Simulation summary

At the DFT-HSE06 level, a (110)-oriented tetragonal ordered PbTe₀.₂₅S₀.₂₅Se₀.₅ surface (space group P4mm) (thickness t = 15.4 Å) shows a conduction band minimum below the vacuum level of 3.7 eV.
At the DFT-PBE level, orthorhombic Si₂GeO₆ (space group C222) (remark: doubtful) shows a directionally averaged hole effective mass (harmonic mean) of 2.894 mₑ.
At the revPBE+D3 level, cubic ordered Cs₀.₅Rb₀.₅CdF₃ (space group Fm3̄m) shows an electron effective mass m* of 0.41 mₑ.
At the DFT-PBE level, the (10-10) surface of wurtzite MgTe (space group P63mc) (16.0 Å film) shows an ionization potential of 5.8 eV.
According to HSE06@PBE, neutral molybdenum on the sulfur site (MoS) in a sheet of molybdenum disulfide (36-atom simulation cell) (remark: doubtful) has an ionization potential of 5.4 eV.
According to DFT-PBE, a (112̄0)-oriented rhombohedral nickel selenide surface (space group R3m) (thickness t = 4.9 Å) (remark: doubtful: it includes the strain energy of another functional's geometry) has a surface energy per unit area of 0.5 J m⁻².
At the r²SCAN+rVV10 level, an atomically thin sheet of monoclinic ordered Hf₀.₅Zr₀.₅Se₁.₅Te₀.₅ (space group Pm) (3-layer stack) shows a theoretical E_g of 0.0 eV.
At the r²SCAN+D4 level, a (112̄0)-oriented rhombohedral MgS₂ surface (space group R3̄m) (thickness t = 21.9 Å) shows a conduction band minimum below the vacuum level of 3.9 eV.
At the DFT (LDA) level, a (112̄0)-oriented trigonal ordered In₀.₅Ga₀.₂₅Al₀.₂₅N surface (space group P3m1) (thickness t = 6.7 Å) (remark: doubtful: it includes the strain energy of another functional's geometry) shows a surface energy per unit area of 1.5 J m⁻².
According to DFT-PBEsol, a (001)-oriented monoclinic Sn₄Ge₃ surface (space group C2/m) (thickness t = 12.1 Å) has a surface energy per unit area of 0.4 J m⁻².
At the DFT-r2SCAN level, the (11-20) surface of K2PtC2 (space group P-3m1) (7.8 Å film) shows a conduction band minimum below the vacuum level of 2.2 eV.
At the DFT (LDA) level, a (110)-oriented tetragonal ordered Zr₀.₅Hf₀.₅N surface (space group P4/mmm) (thickness t = 9.1 Å) shows a DOS within ~0.2 eV of E_F of 0.364 states/eV per atom.
At the DFT-PBE level, a (001)-oriented tetragonal palladium monosilicide surface (space group P4/nmm) (thickness t = 10.1 Å) (remark: doubtful) shows a DOS within ~0.2 eV of E_F of 0.231 states/eV per atom.
At the DFT-HSE06 level, a (112̄0)-oriented ferroelectric lithium tantalate surface (thickness t = 7.8 Å) shows an ionization potential of 8.1 eV.
At the optB88-vdW level, the (010) surface of Ge2STe (space group Cm) (8.1 Å film) shows an ionization potential of 5.2 eV.
At the HSE06@PBE level, a (112̄0)-oriented hexagonal ordered Si₀.₅Sn₀.₅ surface (space group P6₃mc) (H-capped slab of thickness 8.5 Å) shows a conduction band minimum below the vacuum level of 3.0 eV.
At the vdW-DF-C09 level, an atomically thin sheet of rhombohedral GeBi₂Te₄ (space group R3̄m) (number of layers: 1) shows a cleavage energy of 0.4 J m⁻².
According to DFT-PBE, cubic ordered Si₀.₁₂₅Ge₀.₈₇₅ (space group P4̄3m) has a volume of 23 Å3/atom.
At the DFT-PBEsol level, the (0001) surface of eta-TiNi3 (space group P63/mmc) (18.5 Å film) shows a surface energy per unit area of 2.4 J m⁻².
At the DFT-r2SCAN level, monoclinic HfVO₄ (space group P2₁) shows a largest single-site spin moment (m_max) of 0.830 μ_B.
At the DFT-PBEsol level, a neutral oxygen vacancy (Vac_O) (1-fold site) in tetragonal PbVO₃ (30-atom simulation cell) (remark: doubtful) shows a largest single-site spin moment (m_max) of 1.648 μ_B.
At the DFT-PBEsol level, a (001)-oriented fcc lanthanum surface (thickness t = 20.6 Å) shows a surface energy per unit area of 0.8 J m⁻².
At the PET-OMat-S (machine-learned potential) level, Mg8SiGe3 (space group Pm-3m) shows a G_VRH of 40.31 GPa, a Hill-averaged Young's modulus of 97.52 GPa, an ω_max(Γ) of the simulation cell of 314.7 cm-1, an energy relative to the composition-weighted average of Mg₂Si and Mg₂Ge in their Fm3̄m forms of -0.47 meV/atom, a Hill-averaged Poisson ratio of 0.209 and a longitudinal wave velocity of the polycrystalline aggregate of 6.266 km/s.
According to DFT-PBE, a (010)-oriented arsenopyrite iron arsenic sulfide surface (thickness t = 5.6 Å) (remark: doubtful) has an ionization potential of 5.0 eV.
At the r²SCAN+rVV10 level, a neutral lithium vacancy (VLi) (site 1 of 4) in monoclinic Li₄Nb₃Mn₃Te₂O₁₆ (space group Cm) (28-atom simulation cell) (remark: not the ground state) shows a total spin moment m_s of the cell of 15 μ_B and a largest single-site spin moment (m_max) of 4.057 μ_B.
At the HSEsol level, a (112̄0)-oriented wurtzite boron phosphide surface (thickness t = 7.9 Å) shows an ionization potential of 6.2 eV.
According to DFT-PBE, a neutral Cd vacancy in Mg2CdZnTe4 (space group P3m1) (32-atom cell) (remark: doubtful) has a total spin moment m_s of the cell of 0.203 μ_B and a largest single-site spin moment (m_max) of 0.037 μ_B.
At the HSE03 level, monoclinic SnPtSSe₃ (space group C2/m) shows a theoretical E_g of 0.8 eV.
According to LDA (VWN), the (010) surface of CuSc (space group Cmcm) (19.8 Å film) has a DOS within ~0.2 eV of E_F of 0.904 states/eV per atom.
At the DFT-PBEsol level, a (001)-oriented orthorhombic Au₂AgSn surface (space group Cmcm) (thickness t = 4.9 Å) shows an E_vac − E_F of 4.6 eV.
According to PBE0, rhombohedral Sc₄Y₂O₉ (space group R3) has a theoretical largest eigenvalue gap in the neighborhood of the Fermi level of 6.153 eV and a theoretical energy gap between occupied and unoccupied states of 6.153 eV.
According to DFT-PBE, the (110) surface of tetragonal LaC2 (space group I4/mmm) (14.0 Å film) has a surface energy per unit area of 0.5 J m⁻².